First-principles data

When a silicon vacancy close to the Si(111)/SiO$_{2}$ interface (0.7 Å into the Si from interface 2, at a site bonded to 1 O + 3 Si, Fermi level at the VBM of Si, against Si) is calculated with DFT (r2SCAN) (remark: one site in one model; not checked against measurements), the formation energy (charge +1) is 4.41 eV, the formation energy (charge -1) is 3.94 eV and the formation energy (charge -2) is 5.05 eV.

When BH2 adsorbed on Ru(0001) precovered with 1.3 hfac per nm² (1.59 nm² cell, hfac: hexafluoroacetylacetonate) is calculated with r2SCAN+rVV10//rev-vdW-DF2 (remark: the same calculation in rev-vdW-DF2 missed its lab check on clean surfaces), the formation energy (against BH3(g) and H2(g)) is -2.61 eV.

When COOH(ads) on Ir(211) (1.6 CH3C5H4/nm² preadsorbed) (in-plane cell area 1.82 nm²) is calculated with rev-vdW-DF2 (remark: this method missed its lab check on clean surfaces), the formation energy (against H2O(g), CH4(g) and H2(g)) is 0.60 eV.

We ran DFT (r2SCAN) on an O vacancy near the interface of a HfO$_{2}$ and SiO$_{2}$ bilayer on Si(001), HfO$_{2}$ outermost (3.6 Å into the amorphous HfO2 from interface 3, the second interface of SiO2 with HfO2, at a site bonded to 3 Hf, Fermi level at the VBM of Si, against O2 molecules) (remark: one site in one model; not converged with the cell's size; a lower structure may be missing; not checked against measurements) and found that its formation energy (charge +2) is 5.93 eV.